First-principles data

amorphous Ta2O5 surface with an OH density of 4.7 nm⁻², reaction Ru(tmm)(CO)3 → Ru(tmm)(CO)2* + CO (Ru(tmm)(CO)3 = tricarbonyl(trimethylenemethane)ruthenium) at a full inhibitor layer of ethanol (bound by EtOH + OH* → C2H5O* + H2O; 4.7 per nm²), slab cell with a surface area of 1.27 nm² by ωB97M-V//r²SCAN+rVV10 (remark: not checked against measurements; a surface atom is drawn up, over an unknown barrier; from a constrained structure, not a true saddle; one patch of a glass that a learned potential made; the slab has a lower form) -> ΔETS (vs. separated reactants) 3.16 eV, energy barrier with respect to the adsorbed state 3.74 eV, increase in TS energy caused by the inhibitor, relative to the uninhibited surface, each at its best site 2.52 eV
α-cristobalite SiO2(101) with 4.9 Q3 silanols (single Si-OH) per nm², reaction O-AlMe(OiPr)* → O-AlMe(OH)* + MeCH=CH2 (alkene elimination; following O-H* + AlMe2(OiPr) → O-AlMe(OiPr)* + CH4; the grafted Al is bonded to one O and one OH of the surface), lateral cell area of 1.63 nm² by r²SCAN+rVV10 (remark: not checked against measurements) -> forward activation energy 1.99 eV, Eb,rev referenced to the adsorbed products 1.03 eV
e + SF2 → F + SF+ + 2e (dissociative ionization, gas phase) by r²SCAN-D4//ωB97X-D3(BJ) (remark: not checked against measurements) -> minimum energy thermochemically required for the reaction at 0 K 13.83 eV
gaseous Ca(allyl), name: (allyl)calcium by ωB97M-V without VV10//ωB97X-D3(BJ) -> dipole moment 1.09 D
gaseous CoClBr⁺, quintet, cation of: bromochlorocobalt by B2GP-PLYP-D3(BJ)//ωB97X-D3(BJ) (remark: the triplet is spin-contaminated, so the true gap may differ much) -> ΔE_elec(triplet − quintet) 0.21 eV
fluorinated α-Al2O3(0001), θ(F) = 15.3 nm⁻², reaction Al(hfac)2* + F* → Al vacancy + AlF(hfac)2(g) at a top Al atom (originally bonded to 3 O and 3 F), A = 1.37 nm² per surface cell by rev-vdW-DF2//r²SCAN+rVV10 (remark: not checked against measurements) -> ΔE_des of the etch product 1.46 eV
3C-SiC (space group F-43m), Zn on Si's site, neutral, 2 unpaired electrons, 1e20 defects/cm³ by HSE06 (partly with r²SCAN force constants) + T-matrix and Boltzmann transport (remark: the same calculation in r2SCAN missed its lab check; leaves out scattering by the defect's spin or reorientation; rough, as its spin state depends on the k-points) -> average phonon-defect scattering rate at 2 THz due to force-constant changes only 0.91 ns⁻¹, average phonon-defect scattering rate at 3 THz due to force-constant changes only 6.1 ns⁻¹, average phonon-defect scattering rate at 4 THz due to force-constant changes only 32 ns⁻¹, average phonon-defect scattering rate at 6 THz due to force-constant changes only 250 ns⁻¹, average phonon-defect scattering rate at 8 THz due to force-constant changes only 150 ns⁻¹, average phonon-defect scattering rate at 12 THz due to force-constant changes only 79 ns⁻¹
atomic Si adsorbed on the Lu/Si-terminated (001) facet of LuSi (structure type CrB), without surface reconstruction by r2SCAN (remark: not checked against measurements; this ideal face wouldn't be stable in equilibrium) -> effective formation energy with chemical potentials set by the stoichiometric bulk crystal at 300 °C -0.07 eV
CH3NC(CH3)NCH2 on the Ru/Si-terminated CsCl-type RuSi(110) surface by rev-vdW-DF2 (remark: this method missed its lab check) -> surface binding energy of the adsorbate, Eb (negative if bound) -2.40 eV, formation energy relative to CH4(g), NH3(g) and H2(g) 3.74 eV
Ru (space group P63/mmc), adsorbed atomic O on the (0001) surface, unreconstructed, with the A step (close-packed, with a square microfacet), on the vicinal (01-19) surface with terraces 10.5 Å wide on average, between A and B steps in turn, one O per 8.1 Å of step by PBEsol (remark: not checked against measurements; the binding is too near zero to tell its sign) -> step-edge binding energy Eb (most favourable terrace site to most favourable step site, positive for attraction to the step) 0.03 eV, change in step formation energy per unit length when O moves from a terrace site to a step site -3 meV/Å, log10 enrichment factor of the preferred step site over the preferred terrace site from dilute-limit Boltzmann statistics at 25 °C 0.5, log10 enrichment factor of the preferred step site over the preferred terrace site from dilute-limit Boltzmann statistics at 200 °C 0.3, log10 enrichment factor of the preferred step site over the preferred terrace site from dilute-limit Boltzmann statistics at 400 °C 0.2
amorphous InGaZnO4 (cooled at 3 K/ps), In atom (with a share of the trapped electrons; neighbours O at 2.09, 2.09 and 2.15 Å; nearest metal Ga at 2.62 Å; 3.93 Å from the defect) at interstitial H (charge -1; as a hydroxyl; nearest metals Ga at 2.2 Å, In at 2.5 Å, Zn at 2.6 Å, Ga at 2.7 Å and Ga at 2.8 Å) by r2SCAN (remark: a learned potential made the glass; it may ionize in a larger cell; metals trap two of the electrons, and in HSE06 such forms are almost never as stable as charge +1; includes a lasting rearrangement of the glass) -> gain ΔNs in sphere-integrated s-state occupation, referenced to the same atom in the defect-free system 0.21
gaseous CF2ClI, name: chlorodifluoroiodomethane by ωB97M-V//ωB97X-D3(BJ) -> contribution of iodine 5p atomic orbitals to the molecular orbital holding the excess electron in the relaxed anion 53 %, contribution of carbon 2p atomic orbitals to the molecular orbital holding the excess electron in the relaxed anion 15 %, contribution of carbon 2s atomic orbitals to the molecular orbital holding the excess electron in the relaxed anion 14 %, contribution of chlorine 3p atomic orbitals to the molecular orbital holding the excess electron in the relaxed anion 7 %, contribution of fluorine 2p atomic orbitals to the molecular orbital holding the excess electron in the relaxed anion 6 %, contribution from outside the free atoms' occupied shells to the extra electron's orbital in the optimised anion 5 %